GeSiO4 (Cmmm), +1% uniaxial strain along [100] by PBE → lattice constant a 6.188 Å, lattice constant b 6.210 Å, lattice constant c 2.791 Å, density 5.101 g/cm³, mean distance to the nearest neighbour 1.829 Å, shortest distance from O to its first shell of neighbours 1.805 Å
MoReSe4 (P-6m2) by rev-vdW-DF2 → lattice constant a 3.305 Å, lattice constant c 12.85 Å, density 8.166 g/cm³, mean distance to the nearest neighbour 2.537 Å